DFT results

[PET-OMat-S (machine-learned potential)] AlB2P3 (space group #36), Hg atom occupying an Al lattice site (HgAl), substituted fraction x = 1/12: energy of substitution = 2.07 eV
[PBE] TiNiSi2 (space group #25), In atom occupying a Si lattice site (InSi) (site 1 of 2), substituted fraction x = 1/16: energy of substitution = 1.11 eV
[MACE-MPA-0 (machine-learned potential)] InGa2P2As (space group #44), Se atom occupying an As lattice site (SeAs), substituted fraction x = 1/5: energy of substitution = -0.29 eV
[LDA] tetragonal WSi2, Ta atom occupying a W lattice site (TaW), doped at 1 in 9, biaxially strained by -3.6% in the (001) plane (remark: doubtful: it includes the strain energy of another functional's geometry): energy of substitution = -0.16 eV
[PBE+rVV10L] Heusler LiAg2Sn, Hf atom occupying a Sn lattice site (HfSn), substituted fraction x = 1/8 (remark: doubtful: it includes the strain energy of another functional's geometry): energy of substitution = 1.71 eV
[SevenNet-l3i5 (machine-learned potential)] Ti4NbAl2C3 (space group R3m), B substituting for C (site 1 of 3), 1 in 12: energy of substitution = 0.68 eV
[PBE] Nb3Al5 (space group Pmmm), Hg substituting for Al (site 1 of 4), 1 in 20 (remark: doubtful: it includes the strain energy of another functional's geometry): energy of substitution = 1.05 eV
[PET-OMat-S (machine-learned potential)] TiFeSb (space group F-43m), Zr substituting for Ti, 1 in 8: energy of substitution = -0.04 eV
[PBE] C54-TiSi2, Hf atom occupying a Ti lattice site (HfTi), substituted fraction x = 1/12: energy of substitution = 0.35 eV
[PBE] InGa2AsSb2 (space group #156), Sn atom occupying a Sb lattice site (SnSb) (next to 1 Ga and 3 In), substituted fraction x = 1/8: energy of substitution = 0.53 eV
[PBE+D3] GeP, Te atom occupying a P lattice site (TeP) (site 1 of 3) in a sheet, substituted fraction x = 1/18 (remark: doubtful: it includes the strain energy of another functional's geometry): energy of substitution = 0.90 eV
[LDA] SnSi2O6 (space group #5), In atom occupying a Sn lattice site (InSn), substituted fraction x = 1/4 (remark: doubtful: it includes the strain energy of another functional's geometry): energy of substitution = 2.40 eV
[r²SCAN] Hf4CN3 (space group R-3m), B substituting for N (site 1 of 2), 1 in 12: energy of substitution = 2.33 eV
[LDA] ordered K0.5Na0.5I (space group #166), Br atom occupying an I lattice site (BrI), substituted fraction x = 1/14 (remark: doubtful: it includes the strain energy of another functional's geometry): energy of substitution = -0.46 eV
[PBE] Ge3Si3N8 (space group P-6), S substituting for N (next to 1 Ge and 2 Si), 1 in 24: energy of substitution = 3.90 eV
[LDA] Ge3SSeTe (space group #8), Bi atom occupying a Ge lattice site (BiGe) (next to 3 Se and 3 Te), doped at 1 in 12, biaxially strained by -1.5% in the (11-20) plane (remark: doubtful: it includes the strain energy of another functional's geometry): energy of substitution = 0.59 eV
[MACE-MPA-0+D3(BJ) (machine-learned potential)] InGaAlN3 (space group #8), Ge atom occupying an In lattice site (GeIn) (site 2 of 2), substituted fraction x = 1/6: energy of substitution = -0.96 eV
[r²SCAN+rVV10] ordered Sn0.25Si0.75 (space group #146), Ga atom occupying a Sn lattice site (GaSn) (site 3 of 3), substituted fraction x = 1/6 (remark: doubtful: it includes the strain energy of another functional's geometry): energy of substitution = 0.05 eV
[MACE-MPA-0 (machine-learned potential)] ZnSiN2 (space group #156), O atom occupying a N lattice site (ON) (next to 3 Si and 1 Zn), substituted fraction x = 1/18: energy of substitution = -0.64 eV
[r²SCAN] Li4RhH4 (space group #87), F atom occupying a H lattice site (FH), substituted fraction x = 1/16 (remark: doubtful: it includes the strain energy of another functional's geometry): energy of substitution = -4.15 eV
[PET-OMAD-S+D3(BJ) (machine-learned potential)] Zn6SSe5 (space group #1), As atom occupying a Se lattice site (AsSe) (site 2 of 5), substituted fraction x = 1/10: energy of substitution = 1.91 eV
[PBEsol] Fe4CoPtNi2 (space group #123), B atom occupying a Ni lattice site (BNi) (next to 8 Fe and 4 Pt), substituted fraction x = 1/8: energy of substitution = 1.02 eV
[r²SCAN+D3(BJ)] BaZn2P2 (space group I4/mmm), Se substituting for P, 1 in 10: energy of substitution = -0.29 eV
[r²SCAN] BaThTe4 (space group C2/m), I substituting for Te (next to 1 Te), 1 in 24 (remark: doubtful): energy of substitution = -0.20 eV